MgMnRh2 (R-3m) by PBEsol+DMFT → calculated E$_g$ 0.00 eV
Ga3BN2P2 (P3m1), on the lattice of Al3BN2P2 by r²SCAN → calculated E$_g$ 0.00 eV